Calculated properties

Nb at the Hf position next to a Hf monovacancy in monoclinic hafnium oxide was studied in HSE06 (remark: Nb_Hf–v_Hf(-4) may not be converged; Nb_Hf–v_Hf can rearrange into a lower defect; shallow levels aren't counted), where its lowest stable charge equals -4 e.